At the r2SCAN level, layered LiTiO$_{2}$ (R$\bar{3}$m) (remark: the magnetic order is undecided) shows a largest atomic moment of 0.65 μB, a magnetisation of 0.00 T, a size of the spin polarisation at Fermi level of 0.00 % and a lead of parallel spins over the best other order of -4 meV per magnetic atom.

According to r2SCAN, the (110) In$_{7}$AlSb$_{8}$ surface (F$\bar{4}$3m) (remark: on the In3AlSb4 side of (110), nearest to Al) has a barrier to splitting gaseous H2 in r2SCAN of 0.94 eV and a transition-state energy for splitting H2 in r2SCAN of 0.94 eV.